First-principles data

We ran r2SCAN + T-matrix and Boltzmann transport on a Mg interstitial defect in c-boron monophosphide (charge +2, no free-carrier scattering, 1e20 defects/cm³) (remark: this method missed its lab check on dopants that give free carriers) and found that its average inverse relaxation time for phonon-defect scattering at 1.5 THz (force-constant change ΔK only) is 0.027 ns⁻¹, its average inverse relaxation time for phonon-defect scattering at 2 THz (force-constant change ΔK only) is 0.087 ns⁻¹, its average inverse relaxation time for phonon-defect scattering at 3 THz (force-constant change ΔK only) is 0.46 ns⁻¹, its average inverse relaxation time for phonon-defect scattering at 4 THz (force-constant change ΔK only) is 1.6 ns⁻¹, its average inverse relaxation time for phonon-defect scattering at 6 THz (force-constant change ΔK only) is 11 ns⁻¹ and its average inverse relaxation time for phonon-defect scattering at 8 THz (force-constant change ΔK only) is 64 ns⁻¹.

We ran DFT (r2SCAN) on decohesion at a (111) layer of phosphorus atoms substituting for silicon in cubic Si (elemental silicon) [No. 227] (1.95 P per nm² or 1 per 4 primitive cells of the plane, neutral cell, cut between atomic planes 2.36 Å apart) and found that its largest magnetic moment on any atom after rigid separation by 0.65 Å is 0.11 μ_B, its largest magnetic moment on any atom after rigid separation by 0.9 Å is 0.19 μ_B, its largest magnetic moment on any atom after rigid separation by 1.4 Å is 0.23 μ_B, its largest magnetic moment on any atom after rigid separation by 2.2 Å is 0.26 μ_B and its largest site magnetic moment with the two halves moved rigidly far apart is 0.26 μ_B.

We ran ωB97M-V//r2SCAN+rVV10 on the reaction Ga(CH3COO)3* + 3 H* (on O) → Ga vacancy holding 3 H + Ga(CH3COO)3(g) at a top Ga atom (originally bonded to 3 O) on clean (010) facet of β-Ga₂O₃ (1.37 nm² cell) (remark: not checked against measurements; a state may be metastable; the surface is metastable, as it has a lower form) and found that its etch product desorption energy is 5.21 eV.

We ran r2SCAN ΔSCF on a vacancy on the O sublattice in monoclinic zirconium(IV) oxide [No. 14] (charge +2, on the O site with 3 Zr at 2.05 to 2.16 Å, atom: O with 4 Zr at 2.10 to 2.39 Å, 2.2 Å from the defect) (remark: such values missed their lab check) and found that its O 1s core-level shift relative to the same site in the perfect crystal is 0.77 eV, its O 1s core-level binding energy shift relative to the average over O sites in the perfect crystal is 1.00 eV, its O 1s initial-state CLS vs. the equivalent site in defect-free bulk is 0.82 eV and its final-state term of the O 1s CLS (referenced to the equivalent site in the defect-free bulk) is -0.05 eV.

When Si-H bond breaking by aqueous OH⁻ etchant on silicon (SiH(SiH₃)₂-H cluster model) (4 further explicit waters, etchant at 1 mol/L, associative path) is calculated with r2SCAN-D4/SMD//B3LYP-D4 (remark: this method missed its lab check; the change with temperature is unreliable), the lg(k/s⁻¹) per bond from Eyring theory at 80 °C and c(etchant) = 1 mol/L is 1.8.

When an O atom (bonded to 2 In and 1 Zn; to 2 In and 2 Zn without the defect; 2.41 Å from the defect) at an O vacancy (charge +2; the missing O was bonded to 3 In and 1 Zn; nearest metals In at 2.1 Å, In at 2.2 Å, Zn at 2.3 Å, In at 2.7 Å and Zn at 3.2 Å) in amorphous In-Zn oxide (In:Zn = 2:1) is calculated with DFT (r2SCAN) (remark: such values missed their lab check; a learned potential made the glass; includes a lasting rearrangement of the glass), the ¹⁷O NMR quadrupolar coupling parameter C_Q is 6.36 MHz and the quadrupolar asymmetry is 0.47.

We ran transition-state theory on r2SCAN+rVV10 on the reaction SiHCl3(g) → SiHCl2* + Cl* (dissociative adsorption) at two bonded surface atoms (bare Ge and bare Ge) on Ge(110) surface with all other surface sites capped by H (1.36 nm² cell) (remark: this method missed its lab check on barriers) and found that its log10 r (r in s⁻¹ per free site), from the gas phase at 1 Torr and 300 °C is -0.7, its log10 r (r in s⁻¹ per free site), from the gas phase at 1 Torr and 400 °C is -0.5, its log10 r (r in s⁻¹ per free site), from the gas phase at 1 Torr and 500 °C is -0.3, its log10 of the surface reaction rate constant in s⁻¹, starting from the adsorbed state, at 300 °C is 7.7, its log10 of the surface reaction rate constant in s⁻¹, starting from the adsorbed state, at 400 °C is 8.2 and its log10 of the surface reaction rate constant in s⁻¹, starting from the adsorbed state, at 500 °C is 8.7.

We ran B3LYP-D4/C-PCM with no outer waters on [SbCl(OH)₃]⁻ dissolved in water (seesaw, singlet) and found that its d(Sb–Cl) is 2.902 Å, its shortest antimony–hydroxide bond length is 2.036 Å and its longest Sb–OH bond is 2.051 Å.

When *ZnF₂ → *ZnF + *F over Ir(111) is calculated with rev-vdW-DF2, the Zn–F distance in the transition state, breaking bond is 3.63 Å, the TS imaginary mode frequency with a frozen slab (absolute value) is 31 cm⁻¹, the q_Bader(ads) at the TS is -0.37 e and the ZPE correction to the forward barrier is 0.00 eV.

When wurtzite GaN with Lu on 33.3% of the cation sites ((0001) film at -2% biaxial strain, one quasi-random Ga32Lu16N48 cell) is calculated with r2SCAN+rVV10, the effective CN of Ga is 4.0, the average bond length of Ga is 1.954 Å, the effective CN of Lu is 4.0, the average bond length of Lu is 2.152 Å, the effective CN of N is 3.7 and the average bond length of N is 1.997 Å.

We ran DFT (LDA) on a perovskite SrTiO₃/CaTiO₃ (111) superlattice (3 and 1 cation planes in turn, stress-free) (remark: not checked against measurements) and found that its relative energy ΔE referenced to 0.75 perovskite SrTiO₃ and 0.25 perovskite CaTiO₃ is 52.5 meV per formula unit.

We ran LAK ΔSCF on r2SCAN geometries on an N atom (bonded to 4 Ta at 2.06 to 2.20 Å; in the electrode's outer plane) in a stack of monoclinic HfO2(001) between TaN(001) electrodes (remark: atoms' shifts narrowly missed their lab check; one small model of the interface; the stack has a lower, rebuilt form) and found that its N 1s XPS peak position in binding energy (E_F = 0, calibrated to one measured peak) is 397.05 eV and its N 1s core-level shift (CLS) with respect to the mean line inside the electrode is -0.59 eV.